Calculated properties

Within r2SCAN+rVV10, the reaction [C4H9O3P]H* + MoO2Cl2 → [C4H9O3P]MoOCl2(OH)* at a full inhibitor layer of butylphosphonic acid (bound by BuPO3H2 → PC4H10O3* + ½ H2; 5.6 per nm²) on pristine TiN(100) (1.78 nm² cell) is found to have a Bader charge of the reacting H atom at the transition state of 0.61 e and a Bader charge of the reacting Mo atom at the transition state of 2.25 e.